First-principles data

crystal  symmetry  method  result
Pd3AgGa2  P4/mmm  r2SCAN  Pd 4d orbital occupancy per atom 9.3; mean energy of the filled palladium 4d states measured from the Fermi level -3.43 eV; Ag 4d orbital occupancy per atom 9.9; mean energy of the filled silver 4d states measured from the Fermi level -4.46 eV; Ga 4s orbital occupancy per atom 1.0; mean energy of the filled gallium 4s states measured from the Fermi level -7.74 eV
MgZn2Ga  Cmcm  r2SCAN  Zn 3d orbital occupancy per atom 10; mean energy of the filled zinc 3d states measured from the Fermi level -7.74 eV; Ga 4s orbital occupancy per atom 1.6; mean energy of the filled gallium 4s states measured from the Fermi level -6.87 eV; Ga 4p orbital occupancy per atom 3.7; mean energy of the filled gallium 4p states measured from the Fermi level -3.25 eV
C12H12Cl2CuN8O8  C2/m  r2SCAN+rVV10  Cu 3d orbital occupancy per atom 9.3; mean energy of the filled copper 3d states measured from the valence band edge -2.78 eV; C 2p orbital occupancy per atom 2.5; mean energy of the filled carbon 2p states measured from the valence band edge -5.72 eV; O 2p orbital occupancy per atom 4.7; mean energy of the filled oxygen 2p states measured from the valence band edge -4.43 eV
nickelbischofite (NiCl2·6H2O)  -  r2SCAN+U+rVV10  Cl 3p orbital occupancy per atom 5.6; mean energy of the filled chlorine 3p states measured from the valence band edge -1.10 eV
Co2Se  Cmcm  r2SCAN+rVV10  Co 3d orbital occupancy per atom 7.7; mean energy of the filled cobalt 3d states measured from the Fermi level -2.54 eV; Se 4p orbital occupancy per atom 4.5; mean energy of the filled selenium 4p states measured from the Fermi level -3.78 eV
Mg5Pd6Zn  Immm  r2SCAN  Pd 4d orbital occupancy per atom 9.6; mean energy of the filled palladium 4d states measured from the Fermi level -3.28 eV; Zn 3d orbital occupancy per atom 10; mean energy of the filled zinc 3d states measured from the Fermi level -7.31 eV
CaNi2Al9  P6/mmm  r2SCAN  Ni 3d orbital occupancy per atom 8.9; mean energy of the filled nickel 3d states measured from the Fermi level -3.40 eV; Al 3p orbital occupancy per atom 2.3; mean energy of the filled aluminum 3p states measured from the Fermi level -4.17 eV
SrRh2Ge  Cmcm  r2SCAN  Rh 4d orbital occupancy per atom 8.6; mean energy of the filled rhodium 4d states measured from the Fermi level -2.32 eV; Ge 4s orbital occupancy per atom 1.4; mean energy of the filled germanium 4s states measured from the Fermi level -9.22 eV; Ge 4p orbital occupancy per atom 2.8; mean energy of the filled germanium 4p states measured from the Fermi level -3.45 eV
CrTeS  P3m1  r2SCAN+rVV10  S 3p orbital occupancy per atom 4.6; mean energy of the filled sulfur 3p states measured from the Fermi level -3.34 eV
Mg2NbN3  Cmc21  r2SCAN  Nb 4d orbital occupancy per atom 3.0; mean energy of the filled niobium 4d states measured from the valence band edge -2.78 eV; N 2p orbital occupancy per atom 4.5; mean energy of the filled nitrogen 2p states measured from the valence band edge -1.71 eV
Na2Cu2Si4O11·2H2O  P-1  r2SCAN+U  O 2p orbital occupancy per atom 5.2; mean energy of the filled oxygen 2p states measured from the valence band edge -3.27 eV
Li2AcRhH8  P-3m1  r2SCAN  H 1s orbital occupancy per atom 1.2; mean energy of the filled hydrogen 1s states measured from the valence band edge -2.34 eV
HfTi2Ir3  P4/mmm  r2SCAN  Hf 5d orbital occupancy per atom 3.0; mean energy of the filled hafnium 5d states measured from the Fermi level -3.11 eV; Ti 3d orbital occupancy per atom 2.8; mean energy of the filled titanium 3d states measured from the Fermi level -3.25 eV; Ir 5d orbital occupancy per atom 7.9; mean energy of the filled iridium 5d states measured from the Fermi level -3.80 eV
LaYRhCu  Amm2  r2SCAN  La 5d orbital occupancy per atom 2.3; mean energy of the filled lanthanum 5d states measured from the Fermi level -2.18 eV; La 4f orbital occupancy per atom 0.2; mean energy of the filled lanthanum 4f states measured from the Fermi level -1.80 eV; Y 4d orbital occupancy per atom 1.9; mean energy of the filled yttrium 4d states measured from the Fermi level -1.98 eV
SrAg2GeF8  P2/m  r2SCAN  Ag 4d orbital occupancy per atom 9.9; mean energy of the filled silver 4d states measured from the valence band edge -1.05 eV; Ge 4s orbital occupancy per atom 0.5; mean energy of the filled germanium 4s states measured from the valence band edge -9.49 eV; Ge 4p orbital occupancy per atom 0.7; mean energy of the filled germanium 4p states measured from the valence band edge -6.78 eV
Nb2PtSn  P4/mmm  r2SCAN  Sn 5p orbital occupancy per atom 2.8; mean energy of the filled tin 5p states measured from the Fermi level -3.95 eV
Rb2ScF5  C2/m  r2SCAN  Rb 4p orbital occupancy per atom 6.0; mean energy of the filled rubidium 4p states measured from the valence band edge -6.52 eV; Sc 3d orbital occupancy per atom 1.0; mean energy of the filled scandium 3d states measured from the valence band edge -1.57 eV; F 2p orbital occupancy per atom 5.7; mean energy of the filled fluorine 2p states measured from the valence band edge -0.84 eV
Al3(PO4)2F3·7H2O  P-1  r2SCAN+rVV10  Al 3p orbital occupancy per atom 0.7; mean energy of the filled aluminum 3p states measured from the valence band edge -5.14 eV; H 1s orbital occupancy per atom 0.4; mean energy of the filled hydrogen 1s states measured from the valence band edge -7.01 eV; P 3p orbital occupancy per atom 1.1; mean energy of the filled phosphorus 3p states measured from the valence band edge -4.98 eV
SrMg6Ga2  P4/mmm  r2SCAN  Ga 4s orbital occupancy per atom 1.5; mean energy of the filled gallium 4s states measured from the Fermi level -6.14 eV; Ga 4p orbital occupancy per atom 3.3; mean energy of the filled gallium 4p states measured from the Fermi level -1.89 eV
HfTi2C  R-3m  r2SCAN  Hf 5d orbital occupancy per atom 3.1; mean energy of the filled hafnium 5d states measured from the Fermi level -1.30 eV; Ti 3d orbital occupancy per atom 2.8; mean energy of the filled titanium 3d states measured from the Fermi level -2.02 eV; C 2p orbital occupancy per atom 3.4; mean energy of the filled carbon 2p states measured from the Fermi level -3.38 eV
Gd3YO6  R-3  r2SCAN  Gd 5d orbital occupancy per atom 1.2; mean energy of the filled gadolinium 5d states measured from the valence band edge -1.89 eV; Gd 4f orbital occupancy per atom 7.1; mean energy of the filled gadolinium 4f states measured from the valence band edge -1.89 eV; Y 4d orbital occupancy per atom 1.2; mean energy of the filled yttrium 4d states measured from the valence band edge -1.97 eV
AgBrCl  Cm  r2SCAN+rVV10  Ag 4d orbital occupancy per atom 9.6; mean energy of the filled silver 4d states measured from the Fermi level -3.57 eV; Br 4p orbital occupancy per atom 5.3; mean energy of the filled bromine 4p states measured from the Fermi level -2.50 eV; Cl 3p orbital occupancy per atom 5.5; mean energy of the filled chlorine 3p states measured from the Fermi level -2.87 eV
Nd2Ta2O7Cl2  C2/m  r2SCAN  Cl 3p orbital occupancy per atom 5.4; mean energy of the filled chlorine 3p states measured from the valence band edge -1.43 eV
KSr2PuBr8  P2/m  r2SCAN+U  K 3p orbital occupancy per atom 6.0; mean energy of the filled potassium 3p states measured from the valence band edge -12.21 eV; Pu 6d orbital occupancy per atom 1.8; Pu 5f orbital occupancy per atom 5.2; mean energy of the filled plutonium 5f states measured from the valence band edge -0.59 eV; Br 4p orbital occupancy per atom 5.6
Y20Sn12C  P2/m  r2SCAN  C 2p orbital occupancy per atom 3.3; mean energy of the filled carbon 2p states measured from the Fermi level -2.11 eV
TiV2AuN  P4/mmm  r2SCAN  Ti 3d orbital occupancy per atom 2.8; mean energy of the filled titanium 3d states measured from the Fermi level -2.47 eV; V 3d orbital occupancy per atom 3.8; mean energy of the filled vanadium 3d states measured from the Fermi level -2.03 eV; Au 5d orbital occupancy per atom 9.5; mean energy of the filled gold 5d states measured from the Fermi level -5.37 eV
Sc5Rh4Ir  P4/mmm  r2SCAN  Sc 3d orbital occupancy per atom 1.8; mean energy of the filled scandium 3d states measured from the Fermi level -2.82 eV; Rh 4d orbital occupancy per atom 8.4; mean energy of the filled rhodium 4d states measured from the Fermi level -2.96 eV; Ir 5d orbital occupancy per atom 8.1; mean energy of the filled iridium 5d states measured from the Fermi level -3.22 eV
LiFeV(P2O7)2  P1  r2SCAN+U  O 2p orbital occupancy per atom 5.0; mean energy of the filled oxygen 2p states measured from the valence band edge -3.57 eV
AgMn2Se4  Fd-3m  r2SCAN  Ag 4d orbital occupancy per atom 9.7; mean energy of the filled silver 4d states measured from the Fermi level -4.13 eV; Mn 3d orbital occupancy per atom 5.3; mean energy of the filled manganese 3d states measured from the Fermi level -3.64 eV; Se 4p orbital occupancy per atom 4.7; mean energy of the filled selenium 4p states measured from the Fermi level -3.30 eV
Ca3Fe3N5  P-1  r2SCAN  Fe 3d orbital occupancy per atom 6.2; mean energy of the filled iron 3d states measured from the valence band edge -3.74 eV; N 2p orbital occupancy per atom 4.5; mean energy of the filled nitrogen 2p states measured from the valence band edge -3.47 eV
KAgUCl6  P-31c  r2SCAN+U  K 3p orbital occupancy per atom 6.0; mean energy of the filled potassium 3p states measured from the valence band edge -12.39 eV; Ag 4d orbital occupancy per atom 9.9; mean energy of the filled silver 4d states measured from the valence band edge -1.61 eV; U 6d orbital occupancy per atom 2.1; U 5f orbital occupancy per atom 2.8
Ir  R-3m  r2SCAN  Ir 5d orbital occupancy per atom 7.8; mean energy of the filled iridium 5d states measured from the Fermi level -4.06 eV